DFT results

| formula | system | method | remark | log₁₀ of the net reaction rate per surface site (s⁻¹) at 250 °C, side reactions ignored | log₁₀ of the net reaction rate per surface site (s⁻¹) at 400 °C, side reactions ignored | log₁₀ of the net reaction rate per surface site (s⁻¹) at 550 °C, side reactions ignored |
|---|---|---|---|---|---|---|
| amorphous SiO2 with 4.1×10¹⁴ OH/cm² | reaction O-H* + MoO2Cl2 → O-MoO2Cl* + HCl at a full inhibitor layer of methanesulfonic acid (bound by MeSO3H + OH* → CH3SO3* + H2O; 3.4 per nm²), less one molecule per cell,, 1.45 nm² cell, gas at 10 Pa | transition-state theory on r2SCAN+rVV10 | not checked against measurements; one patch of a glass that a learned potential made; the slab has a lower form; with estimated vibrations | -3.1 | -2.7 | -2.3 |